| Compound | Space group | System | Functional | Remark | Phonon frequency at the scattering resonance [THz] |
|---|---|---|---|---|---|
| 3C-SiC | F-43m | Ag substitutional on C, q = +3 | HSE06 (partly with r2SCAN force constants) + T-matrix | not checked against measurements; the defect's scattering is probably a little low; a weak resonance can come from the cell's size; from a small supercell, whose images affect the defect strongly | 1.8 |